r2SCAN gives the (100) face of TiPt$_5$ (Cmmm, #65) (5.8 Å slab) a work function of 5.13 eV.
HSE06 predicts that the (100) face of Nb$_2$W$_2$Mo$_3$ (C2/m, #12) (5.0 Å slab) has a work function of 4.04 eV.
PBEsol predicts that the (100) surface of Sc3Mo4 (I4/mmm) (7.9 Å film) has a work function of 3.56 eV.
r2SCAN gives the (001) face of Ti$_2$AlO$_5$ (Cmcm, #63) (9.7 Å slab) a work function of 3.13 eV.
HSE06 gives the (100) face of BaCu$_2$P$_2$ (I4/mmm, #139) (7.9 Å slab) a work function of 3.87 eV.
r2SCAN gives the (010) surface of Mg5VRh6 (Cmmm) (12.9 Å film) a work function of 3.96 eV.
HSE06 predicts that a (001)-oriented slab of Nb$_2$VC$_2$ (thickness: approx. 11 Å, indexing: ordered cell, substitution: Ta for outermost V) has a work function of 3.00 eV.
r2SCAN+SOC predicts that the (111) face of Rh$_3$Ga (Pm$\bar{3}$m, #221) (13.1 Å slab) has a work function of 4.94 eV.
PBEsol predicts that the (110) face of ordered Hf$_{0.2}$Ti$_{0.8}$C (I4/mmm, #139) (8.7 Å slab) has a work function of 4.36 eV.
r2SCAN gives the (11$\bar{2}$0) face of Ti$_2$Ta$_2$Ru$_3$Cu (R3m, #160) (10.9 Å slab) a work function of 4.49 eV.
r2SCAN gives the (001) face of Au$_3$In$_2$Bi$_2$ (C2/m, #12) (11.5 Å slab) a work function of 3.93 eV.
r2SCAN+rVV10 predicts that the (100) surface of Sc4Ru3Fe (I4/mmm) (11.2 Å film) has a work function of 4.10 eV.
AM05 gives the (100) face of Rb$_2$VCl$_3$F (Immm, #71) (10.5 Å slab) (remark: not the ground state; doubtful) a work function of 2.01 eV.
vdW-DF3-opt2 predicts that the (100) face of ScCoBN (P4/nmm, #129) (4.9 Å slab) has a work function of 4.33 eV.
r2SCAN predicts that the (100) surface of YCoSb2 (P4/nmm) (8.5 Å film) has a work function of 4.02 eV.
TM gives W at the Ta position ($\mathrm{W_{Ta}}$) in a sheet of TaMoS$_2$Te$_2$ (1 in every 6 substituted) (remark: doubtful) a work function of 4.82 eV.
r2SCAN gives the (100) surface of LaIrGe2Si (I4mm) (6.6 Å film) a work function of 4.06 eV.
r2SCAN predicts that the (001) face of YScSn (P4/nmm, #129) (8.1 Å slab) has a work function of 2.94 eV.
PBEsol gives Cl substituting for S (next to 3 Sn) in a sheet of TaSn2S4Se2 (1 in 12) a work function of 5.24 eV.
HSE12s gives the (110) face of LaScZn$_2$ (P4/mmm, #123) (4.9 Å slab) a work function of 3.22 eV.
PBEsol gives the (001) surface of HfVGe (P4/nmm) (7.2 Å film) a work function of 3.40 eV.
r2SCAN+D3(BJ) predicts that the (10$\bar{1}$0) face of YRh$_2$Sn (P6$_3$/mmc, #194) (3.8 Å slab) has a work function of 3.46 eV.
PBEsol predicts that the (010) face of BaPt$_2$AsSb (P2$_1$/m, #11) (6.9 Å slab) (remark: doubtful: the cell's symmetry or starting geometry may have kept it from a lower structure) has a work function of 3.70 eV.
HSEsol+SOC gives the (010) surface of ZrGe (Cmcm) (5.0 Å film) (remark: doubtful) a work function of 3.53 eV.
r2SCAN predicts that the (110) face of YbHg (Pm$\bar{3}$m, #221) (10.4 Å slab) has a work function of 3.35 eV.
AM05 gives the (10-10) surface of Zr2Si (P-62m) (12.7 Å film) a work function of 2.96 eV.
r2SCAN+SOC predicts that the (110) face of V$_3$Ru (Fm$\bar{3}$m, #225) (6.3 Å slab) has a work function of 4.76 eV.
r2SCAN gives a (001) film of TiTa2W8 (about 14 Å thick (on the ordered crystal's own axes), with Mo for the outermost W) a work function of 3.80 eV.
LDA predicts that the (110) face of Hf$_2$Pt$_2$GaBi (I$\bar{4}$2d, #122) (8.9 Å slab) has a work function of 4.33 eV.
r2SCAN gives the (11$\bar{2}$0) face of BaIr$_2$PdGa$_4$ (R$\bar{3}$m, #166) (8.5 Å slab) a work function of 3.86 eV.
LDA gives the (001) face of PdAg$_2$ (I4/mmm, #139) (11.8 Å slab) a work function of 4.87 eV.
HSE06 predicts that the (001) face of Pd$_2$Ag$_5$ (C2/c, #15) (3.7 Å slab) (remark: doubtful) has a work function of 4.01 eV.